Simulation summary

PET-OMAD-S (machine-learned potential) predicts that Y3CuAg2 in P4/mmm has a bulk modulus B_0 of 70 GPa.
GGA-PBEsol gives Nb₈As₃P₅ in Pmm2 a DOS within ~0.4 eV of E_F of 0.279 states/eV per atom, an isotropic shear modulus μ (Hill approximation) of 108.4 GPa, an aggregate Young's modulus Y (VRH) of 273.9 GPa and an isotropic Poisson ratio (VRH) of 0.263.
rVV10 gives BiSbSeTe₂ in R3̄m an elastic constant C44 of 22.75 GPa and an isotropic Poisson ratio (VRH) of 0.259.
GGA-PBEsol predicts that AlRu₂Nb in Fm3̄m has a DOS within ~0.4 eV of E_F of 0.124 states/eV per atom.
r²SCAN predicts that a (100)-oriented film of Ni₈Nb (t_film ≈ 11 Å, surface ∥ parent {110}_cubic, outermost Ni → Pd) has a DOS within ~0.2 eV of E_F of 0.898 states/eV per atom, an electron spin polarization in an energy window around E_F of -55.06 % and a largest on-site spin moment of 0.571 Bohr magnetons.
PET-MAD-S 1.6 (machine-learned potential) gives Zr3NbCu2 in P4/mmm an isotropic shear modulus μ (Hill approximation) of 27.09 GPa, an aggregate Young's modulus Y (VRH) of 74.92 GPa, an elastic constant C11 of 129.6 GPa, an elastic constant C12 of 111.2 GPa, an elastic constant C13 of 94.39 GPa and an elastic constant C33 of 112.9 GPa.
r²SCAN predicts that a (110) slab of TiZrC in C2/m (film 12.2 angstroms in thickness) has an average nearest-neighbour interatomic distance of 2.132 Å, a slab thickness d between the centres of the outermost atoms of 11.30 Å and a shortest interatomic distance of 2.021 Å.
optPBE-vdW gives InLa₃O₃ in C2/m (remark: doubtful) a DOS within ~0.4 eV of E_F of 0.308 states/eV per atom.
GAM predicts that neutral Inᵢ in Bi₅InCa₂ in I4/mmm (32-atom supercell, referenced to the pure elements) (remark: doubtful: it includes the strain energy of another functional's geometry) has a formation energy of 3.34 eV.
GGA-PBEsol gives Cd_Tl (6-fold site) in Tl₅Nb₂S₄Br₉ in C2/m (1 out of 10) an energy of substitution of 1.27 eV.
HSEsol predicts that ZnHgCdMgS₄ in I4̄ has a direction-averaged hole mass m_h (harmonic mean) of 0.408 m₀.
r²SCAN predicts that C_N in Zr₅Ge₃N in P6₃/mcm (1 out of 4) has a DOS within ~0.4 eV of E_F of 0.444 states/eV per atom.